DFT results

At the PBE level, NdAu2In (space group Cmcm) (no spin) shows a density of 11.44 g/cc and a N(EF) of 0.54 per eV per atom.

At the r2SCAN+U level, TaCoBa2O6 (space group C2/m) (element: Co) shows a principal EFG component Vzz at Co of 13.46 10²¹ V/m², a field-gradient asymmetry (Vxx − Vyy)/Vzz at the Co nucleus of 0.03, a quadrupolar coupling constant (CQ) of ⁵⁹Co of 136.65 MHz and a highest ⁵⁹Co NQR frequency of 29.28 MHz.

According to r2SCAN+rVV10, Zr2ZnN (space group Cmcm) has an E_f of -1.19 eV per atom.

According to r2SCAN, RbNaSn2O3 (space group R32) has a calculated Eg (direct) of 1.99 eV.

According to r2SCAN, PtThGe (space group P63mc) has a current spin polarization (I_maj − I_min)/(I_maj + I_min) of 0.0 %.

According to HSE06, HgBa2As2 (space group Cmc21) has a calculated band-gap energy of 0.64 eV.

According to the learned potential PET-MAD, at its own relaxed structure and not DFT's, CuK4O3 (space group R-3m) has an equilibrium volume predicted by a machine-learned interatomic potential of 23.26 A^3/atom, a ML-potential energy of formation for structures optimised with the same potential of -1.107 eV per atom and a machine-learned force field energy above the hull of competing phases at MLFF-optimised geometries of 110 meV/atom.

At the HSE06 level, AcYCl6 (space group P-6) shows a calculated band-gap energy of 5.82 eV.

According to PBEsol, HgCuK2I5 (space group Fmm2) has a density of 4.36 g/cc.

At the r2SCAN+U level, CoSbO4 (space group P-421m) shows an E_f of -1.45 eV per atom.

At the r2SCAN+rVV10 level, Cr2Mn3N5 (space group Cmc21) shows a magnetic moment per atom of 0.00 Bohr magnetons per atom.

At the r2SCAN+U level, GdTiAsO6 (space group P312) shows a volume per atom of 11.9 A^3/atom.

According to LDA, Ni7Li2Si3 (space group I4/mmm) has an E_f of -0.55 eV per atom.

According to r2SCAN, PdF2 (space group Im-3m) has a density of 4.76 g/cc, an E_hull (compound itself excluded from the hull) of 143 meV/atom and a cohesive energy of 3.22 eV per atom. In experiments on PdF2 (phase not stated), the cohesive energy is 3.46 eV per atom (heats of formation). In experiments on PdF2 (tetragonal, P42/mnm), the density is 5.76 g/cm³ (298 K).

According to r2SCAN, CrMnZnO4 (space group C2/c) has a largest altermagnetic band splitting of 0.24 eV, an average altermagnetic spin splitting of 0.047 eV and an energy gain of the most stable altermagnetic configuration over the lowest non-altermagnetic one of 11.7 meV per magnetic atom.

At the PBE level, UB (space group C2/m) shows an E_f of -0.39 eV per atom.

At the r2SCAN level, PbHgYb (space group P63/mmc) shows an E_f of -0.41 eV per atom.

At the r2SCAN level, GaBaGe5 (space group Cm) shows a density of 5.39 g/cc, an E_hull (compound itself excluded from the hull) of 119 meV/atom, a cohesive energy of 3.65 eV per atom and a N(EF) of 0.28 per eV per atom.

According to r2SCAN, NbHfC2 (space group R-3m) has a volume per atom of 11.8 A^3/atom.

At the r2SCAN level, Fe2ZnRb4GeS8 (space group P2) shows a magnetic moment per atom of 0.38 Bohr magnetons per atom.

At the r2SCAN+U level, NiBaNa2O4 (space group I-42m) shows an E_f of -1.61 eV per atom.

At the r2SCAN level, Pb3Pt5Ba (space group Cmcm) shows a volume per atom of 23.3 A^3/atom.

At the r2SCAN+U level, LiFeCl4 (space group Fdd2) shows a volume per atom of 20.6 A^3/atom.

At the PBE level, γ′-PdFe3N shows a density of 8.35 g/cc, an E_hull (compound itself excluded from the hull) of -39 meV/atom, a cohesive energy of 4.86 eV per atom and a N(EF) of 0.79 per eV per atom.